r²SCAN run on CrAu3 intermetallic in I4/mmm, #139, neutral Cr self-interstitial (Cr(i)), 32-atom supercell (remark: doubtful) finished: DOS near EF (about ±0.4 eV) = 0.316 states/eV per atom, spin polarization ratio near the Fermi energy = -3.63 %, total magnetic moment per cell = 3.86 μB, highest spin moment of any atom = 4.037 μB
r2SCAN+rVV10 run on Ni3In7 intermetallic in Im-3m, #229, neutral In vacancy (V(In)) (7-fold site), 40-atom supercell finished: DOS near EF (about ±0.4 eV) = 0.342 states/eV per atom
HSE12s+SOC run on hafnium zirconium iridium antimonide (HfZr3Ir4Sb4) in P-42m, #111 finished: DOS near EF (about ±0.4 eV) = 0.126 states/eV per atom, ΔH_mix relative to HfIrSb (P-42m) and ZrIrSb (P-42m) = -14.73 meV per atom
MN15-L run on Y2Pd3AgAl4 in P-4m2 finished: DOS near EF (about ±0.4 eV) = 0.599 states/eV per atom
GGA-PBEsol run on NbNi2 intermetallic in P63/mmc, #194 finished: DOS near EF (about ±0.4 eV) = 1.333 states/eV per atom
MS-B86bl run on Cu3Au-type Pt3Ti finished: DOS near EF (about ±0.4 eV) = 0.628 states/eV per atom
r²SCAN run on RuIrO4 in Cmmm, neutral O vacancy (next to 2 Ir and 1 Ru), 24-atom cell finished: DOS near EF (about ±0.4 eV) = 0.502 states/eV per atom
AM05 run on NbPt12Zn3 intermetallic in P4/mmm, #123, Ga incorporated on the Pt sublattice (Ga(Pt)) (site 2 of 5), 1/24 substitution finished: DOS near EF (about ±0.4 eV) = 0.613 states/eV per atom
WC run on PbSi3 in P-4m2, In substituting for Pb, 1 in 8 finished: DOS near EF (about ±0.4 eV) = 0.195 states/eV per atom
GGA-PBEsol run on manganese nickel phosphide (MnNi5P) in P4/mmm, #123, neutral Ni antisite on the P site (Ni(P)), 28-atom supercell finished: DOS near EF (about ±0.4 eV) = 1.031 states/eV per atom, spin polarization ratio near the Fermi energy = 25.77 %, total magnetic moment per cell = 15.14 μB, highest spin moment of any atom = 3.120 μB
AM05 run on Mg2LaCo9 intermetallic in R-3m, #166, Fe incorporated on the Co sublattice (Fe(Co)) (6-fold site), 11.1% Fe substitution finished: DOS near EF (about ±0.4 eV) = 1.191 states/eV per atom, spin polarization ratio near the Fermi energy = -57.75 %, total magnetic moment per cell = 13.09 μB, highest spin moment of any atom = 2.273 μB
rev-vdW-DF2 run on TaIrSi in Pnma, Hf substituting for Ta, 12.5% Hf finished: DOS near EF (about ±0.4 eV) = 0.349 states/eV per atom
r²SCAN run on calcium copper oxide (CaCuO2) in P4/mmm, #123, Mg incorporated on the Cu sublattice (Mg(Cu)), 25% Mg substitution finished: DOS near EF (about ±0.4 eV) = 0.151 states/eV per atom
r²SCAN run on Y3NiIn2Ga3 intermetallic in P31m, #157, Al incorporated on the Ga sublattice (Al(Ga)), 1/9 substitution finished: DOS near EF (about ±0.4 eV) = 0.363 states/eV per atom
vdW-DF2 run on palladium boride (Pd3B) in Pnma, #62, Cu incorporated on the Pd sublattice (Cu(Pd)) (13-fold site), 1/24 substitution finished: DOS near EF (about ±0.4 eV) = 0.379 states/eV per atom
HSE run on NiAs-type ScTe, W incorporated on the Sc sublattice (W(Sc)), 25% W substitution finished: DOS near EF (about ±0.4 eV) = 0.477 states/eV per atom
r2SCAN+rVV10 run on titanium molybdenum niobium selenide (TiMo2NbSe8) in Pmm2, #25, P incorporated on the Se sublattice (P(Se)) (next to 1 Mo and 2 Ti), 1/16 substitution finished: DOS near EF (about ±0.4 eV) = 0.447 states/eV per atom
GGA-PBEsol run on Hf3GaN2 in P63/mmc finished: DOS near EF (about ±0.4 eV) = 0.381 states/eV per atom, VRH shear modulus G = 126.8 GPa, VRH Young's modulus = 313.4 GPa, C11 = 369.5 GPa, C12 = 105.5 GPa, C13 = 129.1 GPa
r²SCAN run on Pt3Ti3Ge2Si in P-62m, #189 (remark: doubtful: the average over energy may be far from the value at the Fermi level itself, and can even change the other way) finished: DOS near EF (about ±0.4 eV) = 0.602 states/eV per atom
GGA-PBEsol run on Pd8In2Bi intermetallic in Cmmm, #65, Zn incorporated on the In sublattice (Zn(In)), 1/6 substitution finished: DOS near EF (about ±0.4 eV) = 0.542 states/eV per atom
GGA-PBEsol run on TiWMoAl intermetallic in F-43m, #216, neutral W vacancy (V(W)), 32-atom supercell finished: DOS near EF (about ±0.4 eV) = 0.787 states/eV per atom
GGA-PBEsol run on In3Se2 in R-3m finished: DOS near EF (about ±0.4 eV) = 0.300 states/eV per atom
WC run on barium zirconium tantalum oxide (Ba3ZrTa2O9) in P4/mmm, #123 finished: DOS near EF (about ±0.4 eV) = 0.189 states/eV per atom
HSEsol run on RhNi3Al4 intermetallic in P4/mmm, #123, Pt incorporated on the Rh sublattice (Pt(Rh)), 1/4 substitution finished: DOS near EF (about ±0.4 eV) = 0.293 states/eV per atom
OFR2 run on TiRuNiAl intermetallic in Pmmm, #47, Au incorporated on the Ru sublattice (Au(Ru)), 1/8 substitution finished: DOS near EF (about ±0.4 eV) = 0.705 states/eV per atom
HISS run on palladium gold arsenide (Pd5AuAs) in P4/mmm, #123, In incorporated on the Pd sublattice (In(Pd)) (11-fold site), 1/20 substitution finished: DOS near EF (about ±0.4 eV) = 0.319 states/eV per atom
r2SCAN+SOC run on hafnium zirconium niobium nitride (HfZrNbN3) in P-6m2, #187 finished: DOS near EF (about ±0.4 eV) = 0.226 states/eV per atom
HSE run on barium manganese rhodium phosphide (BaMnRhP2) in I-4m2, #119, neutral Ba vacancy (V(Ba)), 25-atom supercell finished: DOS near EF (about ±0.4 eV) = 0.453 states/eV per atom
r²SCAN run on tantalum tungsten sulfide (Ta2W3S10) in P1, #1 finished: DOS near EF (about ±0.4 eV) = 0.303 states/eV per atom
HSE run on niobium boride (Nb3B2) in P4/mbm, #127, Cu incorporated on the Nb sublattice (Cu(Nb)) (12-fold site), 1/18 substitution finished: DOS near EF (about ±0.4 eV) = 0.253 states/eV per atom
GGA-PBEsol run on La3Pd2CuIn3 in P31m, neutral Pd-on-In antisite, 27-atom cell finished: DOS near EF (about ±0.4 eV) = 0.612 states/eV per atom
GGA-PBEsol run on TaMoCo5Al intermetallic in Amm2, #38, neutral Al antisite on the Co site (Al(Co)) (site 3 of 3), 32-atom supercell finished: DOS near EF (about ±0.4 eV) = 0.852 states/eV per atom